First-principles data

Ga5AlN4Sb2 [P3m1] by DFT (r2SCAN) → formation energy -0.36 eV per atom
Se5S3 [P1] by rVV10 → formation energy 0.02 eV per atom
Y6P3TeS2 [C2/m] by DFT (LDA) (remark: doubtful: it includes the strain energy of another functional's geometry) → formation energy -1.87 eV per atom
CdInAsTe [R3m] by SCAN+rVV10 → formation energy -0.33 eV per atom
hafnium tin sulfide HfSnS2 [R-3m] by DFT (r2SCAN) → formation energy -1.23 eV per atom
Cd4Zn2Se3STe2 [C2] by SevenNet-l3i5 (machine-learned potential) → formation energy -0.58 eV per atom
Hg2Mg3S3Te2 [R3m] by DFT (r2SCAN) → formation energy -0.89 eV per atom
hafnium titanium indium boride HfTi2InB [P4/mmm] by DFT (r2SCAN) → formation energy -0.46 eV per atom
intermetallic ScZrIr2 [P4/mmm] by MACE-MPA-0 (machine-learned potential) (remark: doubtful: it relaxed to a cell whose proportions differ from the given one's by over 8%) → formation energy -0.91 eV per atom
Cu2InAlSe3S [P1] by DFT (r2SCAN) → formation energy -0.69 eV per atom
CaTlSbCl6 [P312] by r2SCAN+SOC → formation energy -1.60 eV per atom
SbB3N4 [P-4m2] by mBEEF → formation energy -0.39 eV per atom
intermetallic SrCa2Ga [P4mm] by PET-OMAD-S (machine-learned potential) → formation energy -0.21 eV per atom
barium silver iodide BaAgI3 [C2/m] by vdW-DF3-opt2 (remark: doubtful: it includes the strain energy of another functional's geometry) → formation energy -1.45 eV per atom
LaTeF [P6_3/mmc] by DFT (r2SCAN) → formation energy -3.08 eV per atom
Ba2HgTe2F2 [P-4m2] by hybrid DFT (HSE06) → formation energy -2.39 eV per atom
copper indium telluride CuInTe2 [I-42d] by r2SCAN+D3(BJ) → formation energy -0.33 eV per atom [lab value: formation enthalpy -107.1 kJ/mol, or -0.2775 eV/atom]
Th4N4Br3Cl [I4mm] by DFT (PBEsol) → formation energy -2.12 eV per atom
wurtzite GaP by hybrid DFT (HSE06) (remark: doubtful: it includes the strain energy of another functional's geometry) → formation energy -0.50 eV per atom [lab value: GaP (zincblende, F-43m): formation enthalpy -100.4 kJ/mol (298.15 K)]
Be2Zn3CdSe4Te2 [P1] by r2SCAN+SOC → formation energy -0.70 eV per atom
intermetallic LaTi2PdRh [I4mm] by MS-B86bl → formation energy -0.58 eV per atom
NaAsTe2 [R-3m] by vdW-DF-cx → formation energy -0.38 eV per atom
intermetallic TaMoRhPt [Pmmm] by DFT (r2SCAN) → formation energy -0.50 eV per atom
Cu4BP [P4/mmm] by DFT (LDA) → formation energy 0.13 eV per atom